Calculated properties

HgPb₃ (space group P4/mmm) | r²SCAN+rVV10 | particle elongation (Gibbs–Wulff construction): 1.02 | flatness of the equilibrium crystal habit: 1 | fraction of the Wulff shape covered by the predominant {hkl} family: 39 % | Wulff-shape surface energy Σγ_hkl A_hkl/ΣA_hkl: 0.49 J/m^2 | energy of formation of a 5 nm nanocrystal: 0.116 eV/atom | equilibrium morphology sphericity: 0.96
TlCuSe₂ (space group I4̄2d) | r²SCAN+rVV10 | particle elongation (Gibbs–Wulff construction): 1.01 | flatness of the equilibrium crystal habit: 1 | Wulff-shape surface energy Σγ_hkl A_hkl/ΣA_hkl: 0.51 J/m^2 | energy of formation of a 5 nm nanocrystal: -0.182 eV/atom | equilibrium morphology sphericity: 0.98 | contribution of {001} to the surface area of the equilibrium crystal shape (ECS): 1 %
Ga₃GeAs₄ (space group I4̄2m) | r²SCAN+rVV10 | particle elongation (Gibbs–Wulff construction): 1.07 | flatness of the equilibrium crystal habit: 1 | fraction of the Wulff shape covered by the predominant {hkl} family: 39 % | Wulff-shape surface energy Σγ_hkl A_hkl/ΣA_hkl: 0.57 J/m^2 | energy of formation of a 5 nm nanocrystal: -0.123 eV/atom | equilibrium morphology sphericity: 0.97
barium nitridoborate (space group P2₁2₁2₁) | r²SCAN+rVV10 | particle elongation (Gibbs–Wulff construction): 1.27 | flatness of the equilibrium crystal habit: 1.029 | fraction of the Wulff shape covered by the predominant {hkl} family: 57 % | Wulff-shape surface energy Σγ_hkl A_hkl/ΣA_hkl: 0.66 J/m^2 | energy of formation of a 5 nm nanocrystal: -1.159 eV/atom | equilibrium morphology sphericity: 0.86